Computed values

tetragonal LiZn$_2$AlTe$_4$ (I$\bar{4}$2m, tetragonal)
functional: hybrid DFT (HSE06)
calculated band gap: 2.62 eV